Simulation summary

formula	symmetry	theory	result
CsCl-type CaHg	-	r2SCAN	elastic constant C44 30.51 GPa; Poisson's ratio (Hill average) 0.263; longitudinal speed of sound in a polycrystal 3.118 km/s; transverse speed of sound in a polycrystal 1.768 km/s; elastic Debye temperature 196.4 K
LiAs₃O₈	C2/m, monoclinic	HSE03	theoretical smallest direct gap 2.890 eV